Calculated properties

TiGeSe6 (P-1, No. 2), Zr_Ti defect, 1 in 4 by DFT-PBEsol => calculated maximum gap around the Fermi energy 0.294 eV, calculated E_LUMO − E_HOMO 0.294 eV
orthorhombic CaHfO3, neutral Ca_Hf defect, 40-atom cell by DFT-HSE06 => calculated maximum gap around the Fermi energy 5.481 eV, calculated E_LUMO − E_HOMO 0.000 eV, total magnetization of the cell 2 μ_B, largest single-site spin moment (m_max) 0.332 μ_B
HfZrSSe3 (P-3m1, No. 164), neutral S_i defect, 48-atom cell by BEEF-vdW => calculated maximum gap around the Fermi energy 0.376 eV, calculated E_LUMO − E_HOMO 0.376 eV
Pb3Sn3Se2Te4 (P-1, No. 2), neutral Sn_i defect, 36-atom cell by DFT-HSE06 => calculated maximum gap around the Fermi energy 0.287 eV, calculated E_LUMO − E_HOMO 0.287 eV